Crystal  System  Method  Total IAO charge on the outer water molecules [e]
[Cd(C6H4O2)2(H2O)2]²⁻ in aqueous solution  octahedral, singlet, ligand bound by 4 phenolic O; ligand, in any protonation state: catecholate  ωB97M-V/SMD//B3LYP-D4 with 12 explicit outer waters  -0.65
[Cu(C3H5O3)(H2O)2] in aqueous solution  T-shaped, singlet, ligand bound by 1 carboxyl O, protonated at alcohol O; ligand, in any protonation state: L-lactate  ωB97M-V/SMD//B3LYP-D4 with 12 explicit outer waters  -0.02
aqueous [Ag(SO4)(OH)]²⁻  linear, singlet, ligand bound by 1 sulfuryl O; ligand, in any protonation state: sulfate  ωB97M-V/SMD//B3LYP-D4 with 12 explicit outer waters  -0.61
[Fe(C4H2O4)(H2O)4]⁺(aq)  octahedral, sextet, ligand bound by 2 carboxyl O; ligand, in any protonation state: maleate  ωB97M-V/SMD//B3LYP-D4 with 12 explicit outer waters  0.43
aqueous [Pt(C3H2O4)(OH)(H2O)]⁻  square planar, singlet, ligand bound by 2 carboxyl O; ligand, in any protonation state: malonate  ωB97M-V/SMD//B3LYP-D4 with 12 explicit outer waters  -0.26
aqueous [Bi(C2H7NO)(OH)(H2O)3]²⁺  pentagonal pyramidal, singlet, ligand bound by 1 alcohol OH and 1 amine N, protonated at coordinated alcohol O; ligand, in any protonation state: ethanolamine  ωB97M-V/SMD//B3LYP-D4 with 12 explicit outer waters  0.29
[Cr(C2H6NO)(H2O)4]²⁺ in aqueous solution  octahedral, quartet, ligand bound by 1 alcohol O and 1 amine N; ligand, in any protonation state: ethanolamine  ωB97M-V/SMD//B3LYP-D4 with 12 explicit outer waters  0.51
[VO(H2PO4)(H2O)4]⁺(aq)  octahedral, doublet, ligand bound by 1 phosphoryl O, protonated at phosphoryl O ×2; ligand, in any protonation state: phosphate  ωB97M-V/SMD//B3LYP-D4 with 12 explicit outer waters  0.59